* Si(111), with one Cl on each top Si atom, etch step (*Si)2SiCl2 + HCl(g) → (*Si)SiCl3 + *SiH (HCl breaking the Si-Si back bond; once the site has reacted with 1 HCl), 1.15 nm² cell: r2SCAN+rVV10 (remark: includes the strain of a crowded layer) interatomic Si-Cl distance in the activated complex (bond made by the reaction) 2.35 Å, interatomic Si-H distance in the activated complex (bond made by the reaction) 1.94 Å, interatomic Cl-H distance in the activated complex (bond cleaved by the reaction) 1.43 Å, Si-Si interatomic distance at the saddle point, a bond the reaction breaks 3.09 Å, lower bound on the barrier's imaginary frequency along the reaction coordinate at the transition state 572 1/cm
* Σ73 (1 1 12)[1-10] symmetric tilt grain boundary in bcc Mo: GGA-PBEsol (remark: the same calculation in r2SCAN missed its lab check; may depend on the cell's size) grain-boundary energy, γ<sub>GB</sub> 1.596 J/m^2
* interfacial Ta in the Ru(0001)/Ti(0001) coincidence cell, substituting on the most compressed Ru site, one solute atom per 1.01 nm², matched at 16:13 surface cells, rotated by 13.9°, Ti strained by 2.2% and 2.2%: r²SCAN (remark: not checked against measurements; an idealized interface, with no sites tried inside the Ti) solute binding energy relative to a substitutional site in bulk Ru, negative if bound 0.02 eV
* a-In–Ga–Zn–O with cation ratio In:Ga:Zn = 2:1:1, Zn atom (bonded to 4 O; 3.75 Å from the defect) at interstitial H (charge +1; as a hydroxyl; nearest metals In at 2.6 Å, In at 2.8 Å, Ga at 2.8 Å, In at 2.9 Å and Ga at 3.1 Å): r²SCAN (remark: not checked against measurements; a learned potential made the glass; without the cell's charged background, about 0.2 eV higher per unit of positive charge; with the core hole its sign may differ) Zn 1s BE shift (initial state only) vs. mean Zn BE of the defect-free film -0.41 eV, initial-state zinc 1s core-electron binding energy minus that of the same atom without the defect 0.05 eV
* unsaturated bond on a C atom bonded to three Si atoms, close to the interface of SiO<sub>2</sub> on the polar faces of 4H-SiC, model 2, 1.0 Å into the 4H-SiC from interface 2, the C face, (000-1), of 4H-SiC against SiO2: HISS (remark: one site in one model; shallow levels aren't counted) stable charge state q at E<sub>F</sub> = E<sub>V</sub> (4H-SiC) 0.00 e, stable charge state at the CBM of 4H-SiC -1 e
* gas-phase reaction PH2(OEt) → PH + EtOH: ωB97M-V//PBE0-D3(BJ) in PySCF (remark: not checked against measurements) 298 K reaction enthalpy 232.6 kJ mol⁻¹
* zinc-blende AlAs, I<sub>As</sub> center: HSE (remark: a charge may not be stable) (2+/1+) double donor level above the valence band 1.70 eV, (2+/1+) double donor level below the conduction band 0.39 eV, (1+/0) donor level above the valence band 1.79 eV, (1+/0) donor level below the conduction band 0.30 eV
* a-In–Ga–Zn–O with cation ratio In:Ga:Zn = 5:1:6, Zn atom (bonded to 5 O; 3.56 Å from the defect) at interstitial H (charge +1; as a hydroxyl; nearest metals In at 2.5 Å, In at 2.7 Å, In at 2.7 Å, Zn at 2.8 Å and Zn at 3.0 Å): r²SCAN (remark: not checked against measurements; a learned potential made the glass; without the cell's charged background, about 0.2 eV higher per unit of positive charge; with the core hole its sign may differ) Zn 1s BE shift (initial state only) vs. mean Zn BE of the defect-free film -0.24 eV, initial-state zinc 1s core-electron binding energy minus that of the same atom without the defect -0.04 eV
* amorphous SiO2 with 4.1 OH per nm², reaction EtSH → SEt* + H* (by S-H scission, opening one of the surface's Si-O bonds; EtSH = ethanethiol), 1.45 nm² cell: ωB97M-V//r2SCAN+rVV10 (remark: r2SCAN+rVV10 missed its lab check on barriers; a lower path may exist; one patch of a glass that a learned potential made; the slab has a lower form) activation energy from the adsorbed state 1.96 eV, energy of the transition state with respect to the separated reactants 1.16 eV
* substrate-free HfO<sub>2</sub> film with a thickness of 8 cation layers, cut parallel to the (011) plane of the polar Pca21 crystal, polar axis c, with 3 H2O taken up on each face and 1 × (H⁺ taken off on the positive face and H⁺ added on the negative face) per 37 Å² cell: r2SCAN+rVV10 (remark: not checked against measurements) ⟨d<sub>bond</sub>⟩ in cation layer 7 from the P+ face 2.130 Å, ⟨d<sub>bond</sub>⟩ in cation layer 8 from the P+ face 2.109 Å
* surface reaction CH<sub>2</sub>CO(ads) + O(ads) → CHCO(ads) + OH(ads) on Co(0001): rev-vdW-DF2 (remark: not checked against measurements) Δ<sub>r</sub>E for separately adsorbed species -0.21 eV
* metal-insulator-metal stack of monoclinic (010) ZrO<sub>2</sub> with (001) TiN electrodes and an additional oxygen dose of 5.5 × 10¹⁴ atoms/cm², added O atom (bonded to 6 Ti at 2.16 to 2.27 Å; 4.3 Å into the electrode from the electrode's outer plane) at O on N's site (4.3 Å into the electrode from the electrode's outer plane) in a stack: PBEsol ΔSCF on r2SCAN geometries (remark: atoms' shifts narrowly missed their lab check; one small model of the interface) O 1s XPS peak position in binding energy (E<sub>F</sub> = 0, calibrated to one measured peak) 531.34 eV